First-principles data

Calculations on tetragonal NiPt2Cr (I-4m2) with DFT (PBEsol) yield a unit cell dimension a of 3.712 Å and a cell length c of 7.664 Å.